Calculated properties

SbGaNAs in P3m1, #156 was studied in PET-OMat-S (machine-learned potential), where its formation energy equals 0.28 eV/atom.

Within LDA, PtCo$_{5}$Si$_{3}$ in Amm2, #38 (remark: doubtful: it includes the strain energy of another functional's geometry) is found to have a formation energy of -0.43 eV/atom.

Within MACE-MPA-0+D3(BJ) (machine-learned potential), Pb$_{3}$Si$_{3}$N$_{8}$ in Pm, #6 is found to have a formation energy of -0.07 eV/atom.

Pt$_{2}$S$_{2}$SeTe in P3m1, #156 was studied in GGA-PBE (remark: doubtful: it includes the strain energy of another functional's geometry), where its formation energy equals 0.07 eV/atom.